| formula | space group | method | surface energy γ [J m⁻²] |
|---|---|---|---|
| Lu4Li4K2O9(001) slab | C2/m, No. 12 | DFT (r2SCAN) | 0.81 |